crystal & space group & case & theory & result \\
\hline
Sb2AlP3 & P-3m1 & - & GGA-PBE & DOS within ~0.2 eV of E_F 0.341 states/eV per atom \\
SiAs2 & Pa-3 & keeping the SiP2 lattice & GGA-PBEsol & bulk elastic modulus 191 GPa \\